First-principles data

Q: What does r2SCAN meta-GGA give for Bi substituting for Te (site 1 of 4) in NbWMo2Te8 in P-6m2 (1 in 32) (remark: doubtful: the cells may differ in a second way, such as a distortion that only some of them made, so their differences needn't come from the stated change)?
A: The mean density of states in a window of roughly ±0.4 eV centred on E$_F$ is 0.364 states/eV per atom.

Q: What does optPBE-vdW give for neutral germanium on the nickel site in BaNiRuGe$_2$ in I$\bar{4}$m2, no. 119 (25-atom cell)?
A: The mean density of states in a window of roughly ±0.4 eV centred on E$_F$ is 0.559 states/eV per atom.

Task: estimate the r2SCAN+SOC result for a neutral vacant rhodium site in Y$_2$Rh$_3$Si in P6$_3$/mmc, no. 194 (36-atom cell).
Answer: mean density of states in a window of roughly ±0.4 eV centred on E$_F$ 0.513 states/eV per atom

Q: What does r2SCAN+rVV10 give for a zinc dopant on a copper site in CoAg$_2$Cu in Cm, no. 8 (1 in 9)?
A: The mean density of states in a window of roughly ±0.4 eV centred on E$_F$ is 0.434 states/eV per atom, the electron spin polarization in an energy window around E$_F$ is -34.12 %, the total magnetization of the cell is 17.11 Bohr magnetons and the maximum site-projected spin moment is 2.043 Bohr magnetons.

Task: estimate the DFT (PBEsol) result for a cobalt dopant on an iron site (8-fold site) in Fe$_5$Al$_6$ in C2/m, no. 12 (1 in 15).
Answer: mean density of states in a window of roughly ±0.4 eV centred on E$_F$ 0.864 states/eV per atom, electron spin polarization in an energy window around E$_F$ -44.09 %, total magnetization of the cell 11.39 Bohr magnetons and maximum site-projected spin moment 1.752 Bohr magnetons

Q: What does r2SCAN meta-GGA give for MgNi$_2$Te$_3$ in P6$_3$22, no. 182?
A: The mean density of states in a window of roughly ±0.4 eV centred on E$_F$ is 0.577 states/eV per atom and the highest zone-center phonon frequency of the computed cell is 275.9 cm⁻¹.

Q: What does HISS give for Pt substituting for In in In in I4/mmm (1 in 32)?
A: The mean density of states in a window of roughly ±0.4 eV centred on E$_F$ is 0.378 states/eV per atom.

Task: estimate the r2SCAN+D3(BJ)-ATM result for TiNbSe in P4/nmm, no. 129.
Answer: mean density of states in a window of roughly ±0.4 eV centred on E$_F$ 0.586 states/eV per atom

Q: What does DFT (PBEsol) give for a phosphorus dopant on a carbon site (next to 4 Hf and 2 Zr) in HfZr$_2$C$_3$ in I4/mmm, no. 139 (1 in 15)?
A: The mean density of states in a window of roughly ±0.4 eV centred on E$_F$ is 0.171 states/eV per atom.

Task: estimate the HSE12s result for a neutral vacant vanadium site (12-fold site) in V$_5$Cr in P6$_3$/mmc, no. 194 (36-atom cell).
Answer: mean density of states in a window of roughly ±0.4 eV centred on E$_F$ 0.521 states/eV per atom

Q: What does DFT (PBEsol) give for Fe substituting for Ni (next to 6 Co, 4 Cr and 2 Ni) in Cr2Co3Ni3 in Pmmm (1 in 12) (remark: doubtful)?
A: The mean density of states in a window of roughly ±0.4 eV centred on E$_F$ is 1.153 states/eV per atom, the electron spin polarization in an energy window around E$_F$ is 61.77 %, the total magnetization of the cell is 3.098 Bohr magnetons and the maximum site-projected spin moment is 1.768 Bohr magnetons.

Q: What does DFT (PBEsol) give for an iron dopant on a silicon site in orthorhombic Co$_2$Si (1 in 8)?
A: The mean density of states in a window of roughly ±0.4 eV centred on E$_F$ is 0.985 states/eV per atom, the electron spin polarization in an energy window around E$_F$ is -4.94 %, the total magnetization of the cell is 9.271 Bohr magnetons and the maximum site-projected spin moment is 2.398 Bohr magnetons.

Task: estimate the OFR2 result for a lead dopant on a silver site in Ba$_4$AgIn in P4/mmm, no. 123 (1 in 4).
Answer: mean density of states in a window of roughly ±0.4 eV centred on E$_F$ 0.942 states/eV per atom

Q: What does DFT (PBEsol) give for LaYRu$_2$Zn in Cm, no. 8?
A: The mean density of states in a window of roughly ±0.4 eV centred on E$_F$ is 0.796 states/eV per atom.

Q: What does r2SCAN meta-GGA give for a niobium dopant on a zirconium site in Hf$_2$Zr$_2$Al$_3$ in P6/mmm, no. 191 (1 in 12)?
A: The mean density of states in a window of roughly ±0.4 eV centred on E$_F$ is 0.525 states/eV per atom.

Task: estimate the DFT (PBEsol) result for Ca$_2$Cu$_4$ZnGe$_3$ in P$\bar{4}$m2, no. 115.
Answer: mean density of states in a window of roughly ±0.4 eV centred on E$_F$ 0.405 states/eV per atom